Simulation summary

* gaseous SiH2(CO)⁺, doublet, cation of: carbonyldihydridosilicon: ωB97X-D3(BJ) zero-point energy 0.624 eV, lowest harmonic wavenumber 277 cm-1, highest harmonic wavenumber 2342 cm-1
* gaseous BF2Br⁺, doublet, cation of: bromodifluoroborane: ωB97X-D3(BJ) zero-point energy 0.272 eV
* gaseous BCl2(acac), name: (acetylacetonato)dichloroborane: ωB97X-D3(BJ) zero-point energy 3.320 eV
* gaseous AlMe2(OEt), name: ethoxodimethylaluminium: ωB97X-D3(BJ) zero-point energy 3.874 eV
* gaseous Mo(O2CH)⁺, quintet, cation of: (formato)molybdenum: ωB97X-D3(BJ) zero-point energy 0.650 eV, lowest harmonic wavenumber 302 cm-1, highest harmonic wavenumber 3174 cm-1
* gaseous MgMe(NH2)⁺, doublet, cation of: amido(methyl)magnesium: ωB97X-D3(BJ) zero-point energy 1.587 eV, lowest harmonic wavenumber 38 cm-1, highest harmonic wavenumber 3519 cm-1
* gaseous GaH3⁻, doublet, anion of: gallium trihydride: ωB97X-D3(BJ) zero-point energy 0.452 eV
* gaseous OtBu⁻, singlet, anion of: tert-butoxyl radical: ωB97X-D3(BJ) zero-point energy 3.301 eV
* gaseous InMe2(dmp), name: (3-dimethylaminopropyl)dimethylindium (DADI): ωB97X-D3(BJ) zero-point energy 6.541 eV
* gaseous PHF2⁻, doublet, anion of: difluorophosphine: ωB97X-D3(BJ) (remark: the ion is at best metastable) zero-point energy 0.301 eV
* gaseous SiH3(OPh), name: (phenoxy)silane: ωB97X-D3(BJ) zero-point energy 3.314 eV
* gaseous SiMe3(OtBu), name: (tert-butoxy)trimethylsilane: ωB97X-D3(BJ) zero-point energy 6.504 eV
* gaseous AlMe(OH)2, name: dihydroxo(methyl)aluminium: ωB97X-D3(BJ) zero-point energy 1.725 eV
* gaseous ZnCl(acac), name: (acetylacetonato)chlorozinc: ωB97X-D3(BJ) zero-point energy 3.124 eV
* gaseous NbI5⁺, doublet, rearranged, cation of: niobium pentaiodide: ωB97X-D3(BJ) zero-point energy 0.107 eV, lowest harmonic wavenumber 9 cm-1, highest harmonic wavenumber 318 cm-1
* gaseous BaI⁻, singlet, anion of: barium monoiodide: ωB97X-D3(BJ) zero-point energy 0.010 eV, harmonic wavenumber 164 cm-1
* gaseous AlCl(NEtMe)⁺, singlet, rearranged, cation of: chloro(ethylmethylamido)aluminium: ωB97X-D3(BJ) zero-point energy 3.075 eV
* gaseous NiCl2(thf), name: dichloro(tetrahydrofuran)nickel: ωB97X-D3(BJ) zero-point energy 3.324 eV
* gaseous PbF4⁻, doublet, anion of: lead tetrafluoride: ωB97X-D3(BJ) zero-point energy 0.132 eV, lowest harmonic wavenumber 55 cm-1, highest harmonic wavenumber 454 cm-1
* gaseous Cr(CO)4, name: tetracarbonylchromium: ωB97X-D3(BJ) zero-point energy 0.920 eV
* gaseous SiFCl, name: chlorofluorosilylene: ωB97X-D3(BJ) zero-point energy 0.103 eV
* gaseous Zr(NMe2)2⁺, doublet, cation of: bis(dimethylamido)zirconium: ωB97X-D3(BJ) zero-point energy 4.470 eV
* gaseous WOF4⁻, doublet, anion of: tetrafluorooxotungsten: ωB97X-D3(BJ) zero-point energy 0.307 eV, lowest harmonic wavenumber 73 cm-1, highest harmonic wavenumber 1051 cm-1
* gaseous LaF2, name: lanthanum difluoride: ωB97X-D3(BJ) zero-point energy 0.074 eV